## YbNiC₂ (space group Amm2), (010) surface, d_slab = 4.5 Å
DFT (LDA) results
remark: 4f moments left out
net magnetic moment: 0.0 μB per atom

## Zr₆RuBi₂ (space group P31m), neutral Bi-site vacancy (VBi), supercell size: 27 atoms
optB86b-vdW results
density of states within about 0.4 eV of the Fermi level: 1.052 states/eV per atom

## BeZnTe2 (space group P3m1), (11-20) surface, 4.1 Å film
DFT-HSE06 results
mean distance to the nearest neighbour: 2.410 Å
distance between the film's outermost nuclei: 2.704 Å
shortest distance between two atoms: 2.354 Å

## Ga₃N₂P (space group P3m1), neutral Ga-site vacancy (VGa) (next to 3 N), supercell size: 24 atoms
DFT-HSE06 results
density of states within about 0.4 eV of the Fermi level: 0.257 states/eV per atom